Simulation summary

KNb3O8 (potassium triniobate) (Cmcm), substitutional hafnium impurity at the niobium site, Wyckoff position 4c at (0, 0.76, 0.25), growth conditions giving the defect its lowest formation energy by r²SCAN with HSE06 band edges → formation energy with the Fermi level at midgap 1.30 eV
sulphotsumoite (Bi3Te2S), n-type conduction by r²SCAN + SOC (remark: The undoped crystal's own electrons and holes change the coefficient by 10 μV/K or more up to 10²⁰ per cm³ at 300 K, up to 10²⁰ at 600 K and up to 10²¹ at 900 K, and the second set's often at heavier doping and lower temperature too. Those values, of which some even have their sign reversed, hang on the gap, and on giving electrons and holes the same relaxation time. r2SCAN usually makes a gap too narrow. HSE06 gives these bands a gap of 0.04 eV) → max. power factor/τ (Seebeck magnitude ≥ 100 μV/K, T = 600 K) 10 ×10¹⁰ W/(m K² s)
Ir2TaIn (P4/mmm) by DFT-r2SCAN → unsigned quadrupole coupling constant (QCC) of Ta 185 MHz, highest-frequency Ta NQR line 39.7 MHz
Ca2Sb2O7 (calcium pyroantimonate) (Imma), calcium self-interstitial, growth conditions most conducive to defect formation by r²SCAN with HSE06 band edges (remark: further charges may be stable) → defect formation energy ΔHD,q (q = +2, EF = EV) -2.02 eV
In0.25Al0.4375Ga0.3125N/In0.1875Al0.1875Ga0.625N on GaN(0001) by HSE06 + SOC (remark: the electron barrier from the first layer into the second missed its lab check) → band offset CBM(In0.1875Al0.1875Ga0.625N) − CBM(In0.25Al0.4375Ga0.3125N) -0.025 eV, calculated energy gap of In0.25Al0.4375Ga0.3125N 3.058 eV
Ag3AuF6 (P21/c), 197Au Mössbauer resonance by DFT-r2SCAN → QS(Au) -2.69 mm/s, principal component of the electric field gradient at the gold site -25.3 ×10²¹ V/m², Au-site field-gradient asymmetry parameter 0.08
Cs2Cu3PuCl12 (C2/m) by r²SCAN+U+rVV10 → valence band edge splitting ΔEv between spin channels 0.09 eV, spin splitting between the conduction band edges 0.51 eV
SrSn4Te5 (Immm), n-type conduction by r²SCAN + SOC (remark: The undoped crystal's own electrons and holes change the coefficient by 10 μV/K or more up to 10¹⁸ per cm³ at 600 K and up to 10¹⁹ at 900 K, and the second set's often at heavier doping and lower temperature too. Those values hang on the gap, and on giving electrons and holes the same relaxation time. r2SCAN usually makes a gap too narrow. HSE06 gives these bands a gap of 0.48 eV) → Seebeck coefficient at 900 K and a carrier concentration of 1e+18 cm⁻³ -49 uV/K
CoRu4Ir4 (I4/mmm) by DFT-r2SCAN → Curie transition temperature 210 K, mean-field estimate of the ordering temperature 244 K, θCW 244 K, width of the magnon spectrum 151 meV
TaFeIrGa (F-43m) by r²SCAN + SOC → E_MAE -1.4 meV per magnetic atom
Na4Pu3TiS8 (C2/m) by DFT-r2SCAN → net magnetic moment μ 1.00 Bohr magnetons per atom
Sc2AuN (Cmcm), 197Au Mössbauer resonance by DFT-r2SCAN → QS(Au) 2.23 mm/s, principal component of the electric field gradient at the gold site 20.7 ×10²¹ V/m², Au-site field-gradient asymmetry parameter 0.29